formula & symmetry & method & result \\
\hline
SmAuAs₂ & Pnma & r2SCAN meta-GGA & partial DOS of Sm 5d states at E_F per eV and Sm atom 0.083; partial DOS of Au 5d states at E_F per eV and Au atom 0.034; partial DOS of As 4s states at E_F per eV and As atom 0.013; partial DOS of As 4p states at E_F per eV and As atom 0.13 \\
Mg₃Ni₆Si₅ & Pmmn & r2SCAN meta-GGA & reflectivity for light of wavelength 450 nm 47 %; reflectivity for light of wavelength 550 nm 49 %; reflectivity for light of wavelength 633 nm 51 %; reflectivity for light of wavelength 650 nm 53 % \\